| crystal | symmetry | theory | V/N [Å^3/atom] |
|---|---|---|---|
| BiIn2Se4 | P4/nnc | r2SCAN+rVV10 | 30 |